{"formula": "hydrogen-terminated silicon (111) surface (one H per topmost atom) after uptake of 0.9 HCl per square nanometer", "case": "recoil ejection of Cl from the surface, T = 0 K, cell area A = 1.15 nm², E_recoil = 4.902 eV, outward and ⊥ surface, Cl bound to 1 surface Si, height −0.15 Å relative to the topmost atom, single trajectory", "xc": "r2SCAN molecular dynamics", "greatest force pulling the Cl back [eV/Å]": 2.60, "rise of the Cl at the greatest force [Å]": 0.60, "angle of its flight from the normal (as the Cl comes clear) [degrees]": 0, "kinetic energy of its lateral motion (as the Cl comes clear) [eV]": 0.00, "kinetic energy of the slab (as the Cl comes clear) [eV]": 0.20, "largest displacement in the slab (as the Cl comes clear) [Å]": 0.33}
{"formula": "chlorinated monoclinic HfO2(-111), with 2.3 terminal Cl and 6.9 bridging Cl per nm²", "case": "recoil ejection of Cl from the surface, kick 25° from the outward normal at a random open azimuth to the Cl atom, which has 1 Cl-Hf bond to the surface and is outermost, 1.31 nm² cell at 0 K, one trajectory after a recoil of 6.091 eV", "xc": "r2SCAN molecular dynamics", "remark": "the fragment may still share charge with the slab where its flight was stopped", "greatest force pulling the Cl back [eV/Å]": 2.09, "rise of the Cl at the greatest force [Å]": 0.63, "angle of its flight from the normal (as the Cl comes clear) [degrees]": 39, "kinetic energy of its lateral motion (as the Cl comes clear) [eV]": 0.82, "kinetic energy of the slab (as the Cl comes clear) [eV]": 0.39, "largest displacement in the slab (as the Cl comes clear) [Å]": 0.41}